First-principles data

At the r²SCAN+rVV10 level, an unsupported (011) nanosheet comprising 8 cationic layers of orthorhombic Pca21-ZrO2 (polar direction c, strained -3% along both in-plane directions, no surface passivation, sides designated by the polarization of the bulk-truncated slab) (remark: this method missed its lab check; the film left that phase as it relaxed, and what it became depends on the search) shows a relaxation of the metal-layer spacing d_1,2 compared with the bulk crystal (first layer on the positive side of the polarization) of -32.8 %, a relaxation of the metal-layer spacing d_2,3 compared with the bulk crystal (first layer on the positive side of the polarization) of 34.4 %, a relaxation of the metal-layer spacing d_3,4 compared with the bulk crystal (first layer on the positive side of the polarization) of -24.4 %, a relaxation of the metal-layer spacing d_4,5 compared with the bulk crystal (first layer on the positive side of the polarization) of 28.3 %, a relaxation of the metal-layer spacing d_5,6 compared with the bulk crystal (first layer on the positive side of the polarization) of -24.5 % and a relaxation of the metal-layer spacing d_6,7 compared with the bulk crystal (first layer on the positive side of the polarization) of 34.4 %.